Computed values

The band of the O-H stretch of weakly hydrogen-bonded OH bonded to two Hf (one mode per cell) at the reacting site after the step O-H* + MoO2Cl2 → O-MoO2Cl* + HCl on (001) facet of monoclinic HfO$_2$ hydroxylated to 7.6 bridging OH sites per nm² (lateral cell size 1.1 nm²) was studied in DFT (PBEsol) (remark: the product may have lower forms), where its mean bond distance of the stretching bonds equals 0.979 Å.
Within hybrid DFT (HSE06), Bi on Al's site in alpha-Al2O3 (space group R-3c) (net spin 0 μB at charge +2 and 1 μB at charge +1) (remark: such values missed their lab check) is found to have an emission FWHM at 0 K for electron capture in charge state +2 of 0.71 eV and a full width at half maximum of the emission band at 0 K for hole capture at charge +1 of 0.63 eV.